Calculated properties

compound	symmetry	case	functional	remark	result
In-Ga-Zn oxide (amorphous, 2:3:1 metal atomic ratio)	-	O atom (neighbours Ga at 1.92 Å (which has 4 O), Ga at 1.99 Å (5 O), In at 2.29 Å (5 O), In at 2.49 Å (5 O); 2.53 Å from the defect) at an O vacancy (charge +2; the missing O was bonded to 2 In and 2 Ga; nearest metals Ga at 2.1 Å, In at 2.3 Å, Ga at 2.4 Å, In at 2.7 Å and Ga at 3.3 Å)	HSE06 ΔSCF on r2SCAN geometries	not checked against measurements; a learned potential made the glass; without the cell's charged background, about 0.2 eV higher per unit of positive charge	core-level O 1s binding-energy shift (relative to its element's mean in the defect-free film) 0.74 eV
hafnium zirconate (HfZrO4)	Pc	Al incorporated on the Zr sublattice paired with Sc incorporated on the Hf sublattice, polar orthorhombic phase, Hf and Zr in alternate (001) planes, charge -1, spin 1/2, about C1 symmetry, nucleus: O with 2 Zr at 2.01 to 2.26 Å and 1 Hf at 2.13 Å, 2.63 Å from the atom with the most spin	r2SCAN on HSE06 geometries	this charge is never the stable one	quadrupole coupling eQVzz/h of ¹⁷O 1.64 MHz; net spin on the atom (in its Voronoi cell) 0.074 electrons